HSE gives rhombohedral Cs$_2$AgBr (R3m, no. 160) a calculated E$_g$ of 1.77 eV.